We ran LDA on Al₃Co (space group Pm-3m, #221) ([111] axis strained uniaxially by +2.4%) (remark: doubtful) and found that its mean Fermi speed is 5.432 10⁵ m/s.
We ran GW (G0W0@PBEsol) on 4H-SiC (space group P63mc) (+3% biaxial strain in the (0001) plane) and found that its calculated minimum direct band gap is 4.106 eV. Measurements on unstrained SiC (3C, F-43m) find a smallest direct gap of 5.8 eV (X5v-X1c critical point transition, assigned with band calculation, reflectivity).
When GaAgK₂F₆ (space group Fm-3m, #225) is calculated with PBEsol, the B0 is 56 GPa.
We ran optB88-vdW on WMo3Te8 (space group Pmm2) (+4.5% shear strain between [010] and [001]) and found that its calculated energy gap is 0.7 eV.